First-principles data

With HSE06, we obtain for an Au-for-Ga substitution (Au_Ga) in β-gallium oxide (charge +1, spin 1/2, on the Ga site with 6 O at a mean 2.00 Å, about C1 symmetry, nucleus: Ga with 4 O at 1.83 to 1.85 Å, 3.42 Å from the atom with the most spin) a ⁶⁹Ga quadrupolar coupling constant CQ of 12.2 MHz, an asymmetry parameter of the electric-field-gradient (EFG) tensor of 0.65, an integrated spin magnetization in the atom's Voronoi volume of 0.002 electrons, a site-projected net spin of s character (PAW sphere) of -0.001 electrons and an integrated d spin density inside the atomic PAW sphere of 0.003 electrons. Calculations on As on N's site next to Fe on Ga's site in wurtzite GaN (space group P63mc) (charge 0, spin 5/2, about C3v symmetry, nucleus: Ga with 4 N at 1.94 to 1.97 Å, 4.71 Å from the atom with the most spin) with PBEsol on HSE06 geometries yield a ⁶⁹Ga quadrupolar coupling constant CQ of 4.66 MHz and an integrated spin magnetization in the atom's Voronoi volume of 0.007 electrons.